{"formula": "RuCpEt(CO)2 adsorbed on Si0.5Ge0.5(100)-(2×1), with one H on each dimer atom", "case": "coverage 0.82 per nm², intact", "xc": "r2SCAN+rVV10", "remark": "not checked against measurements; one random arrangement of the alloy", "adsorption energy (negative if bound) [eV]": -0.54}
{"formula": "Hf0.5Zr0.5O2 (polar orthorhombic Pca2₁) doped with Sc on 6.25% of the cation sublattice and charge-balanced by vacancies on 1.56% of O sites", "case": "(111) film at -1% biaxial strain, one quasi-random Hf15Zr15Sc2O63 cell, uniform polarization reversal through the tetragonal structure", "xc": "DFT-LDA", "remark": "the same calculation in r2SCAN+rVV10 missed its lab check; real films switch at far lower fields", "forward intrinsic coercive field (maximum-slope estimate from the switching path) [MV/cm]": 10.8, "ideal coercive field from the steepest point of the switching energy profile, backward [MV/cm]": 10.3}
{"formula": "gaseous MgI2", "case": "name: magnesium diiodide", "xc": "ωB97M-V without VV10//ωB97X-D3(BJ)", "dipole moment [D]": 0.00}
{"formula": "the gas-phase reaction Si(nPr)4 → Si(nPr)3 + nPr", "xc": "a collision-limit estimate on r2SCAN-D4//PBE0-D3(BJ)", "remark": "not checked against measurements", "log10 of the upper limit to the high-pressure-limit rate constant (s⁻¹) at 200 °C": -15.9, "log10 of the upper limit to the high-pressure-limit rate constant (s⁻¹) at 300 °C": -9.4, "log10 of the upper limit to the high-pressure-limit rate constant (s⁻¹) at 400 °C": -4.8}
{"formula": "ionization equilibrium [CuF3(H2O)]⁻ ⇌ H⁺ + [CuF3(OH)]²⁻ in water", "xc": "ωB97M-V/C-PCM//B3LYP-D4 with no outer waters and a literature proton hydration energy", "remark": "the same calculation in ωB97M-V/SMD missed its lab check", "−log Ka at 25 °C": 15.0}
{"formula": "rutile titanium dioxide", "case": "point defect Ca_Ti", "xc": "hybrid DFT (HSE06)", "remark": "the host's gap is unsure", "charge-state transition level (0/2−) referenced to the VBM [eV]": 0.34, "charge-state transition level (0/2−) under the CBM [eV]": 3.07}
{"formula": "bare Cu(111)", "case": "tetrakis(dimethylamido)hafnium adsorbed on a full inhibitor layer of 1-hexyne (bound by BuCCH → C6H9* + ½ H2; 6.1 per nm²), less one molecule per cell,, 1.48 nm² cell, gas at 10 Pa", "xc": "transition-state theory on r2SCAN+rVV10", "remark": "not checked against measurements; the reference layer relaxed to a lower form; with estimated vibrations", "base-10 logarithm of the equilibrium fractional coverage of the intact adsorbate at 250 °C, without reactions": -8.4}
{"formula": "O*-assisted transformation of Ru(acac)3* into Ru(CH3C(O)CHC(CH2)O)(acac)2* and OH* on Ru(10-15)", "case": "acac: acetylacetonate", "xc": "rev-vdW-DF2", "C-H separation at the saddle point for the dissociating bond [Å]": 1.44, "forming H-O bond distance at the TS [Å]": 1.34, "TS imaginary mode frequency with a frozen slab (absolute value) [cm-1]": 1609, "q_Bader(ads) at the TS [e]": -2.22, "ZPVE correction to the forward barrier height [eV]": -0.26}